Calculations on a Ga atom (with a share of the trapped electrons; neighbours O at 1.86, 1.88 and 1.89 Å; nearest metal In at 2.86 Å; 1.56 Å from the defect) at an O vacancy (charge 0; the missing O was bonded to 2 In and 1 Ga; nearest metals Ga at 1.6 Å, In at 1.9 Å, In at 2.6 Å, Ga at 3.1 Å and In at 3.6 Å) in a-InGaO (In:Ga = 2:1) with LAK on r²SCAN geometries (remark: such values missed their lab check; a learned potential made the glass) yield a nuclear quadrupole coupling constant C_Q of ⁷¹Ga of -10.1 MHz and an electric field gradient asymmetry parameter of 0.13.
Calculations on a Ga atom (bonded to 5 O; to 4 O without the defect; 2.45 Å from the defect) at interstitial H (charge -1; as a hydroxyl; nearest metals Ga at 2.4 Å, Ga at 2.5 Å, Ga at 2.5 Å, Ga at 2.7 Å and Ga at 2.9 Å) in a-GaZnO (Ga:Zn = 5:1) with HSE06 on r²SCAN geometries (remark: such values missed their lab check; a learned potential made the glass; metals trap two of the electrons; includes a lasting rearrangement of the glass) yield a nuclear quadrupole coupling constant C_Q of ⁷¹Ga of 13.8 MHz.
With LAK on r²SCAN geometries, we obtain for a Ga atom (bonded to 5 O; 2.79 Å from the defect) at interstitial H (charge -1; as H on metal; nearest metals Zn at 1.6 Å, In at 1.9 Å, Ga at 2.8 Å, In at 2.9 Å and Ga at 3.0 Å) in amorphous In-Ga-Zn-O (In:Ga:Zn = 4:1:1) (remark: such values missed their lab check; a learned potential made the glass; usually not the lowest form at this charge; includes a lasting rearrangement of the glass) a nuclear quadrupole coupling constant C_Q of ⁷¹Ga of -16.2 MHz.
With LAK on r²SCAN geometries, we obtain for a Ga atom (bonded to 4 O; 2.90 Å from the defect) at interstitial H (charge -1; as a hydroxyl; nearest metals Ga at 2.5 Å, Zn at 2.6 Å, Zn at 2.6 Å, Zn at 2.9 Å and Ga at 2.9 Å) in amorphous In-Ga-Zn-O (In:Ga:Zn = 1:1:4) (remark: such values missed their lab check; a learned potential made the glass; it may ionize in a larger cell; metals trap two of the electrons, and in HSE06 such forms are almost never as stable as charge +1) a nuclear quadrupole coupling constant C_Q of ⁷¹Ga of 8.6 MHz.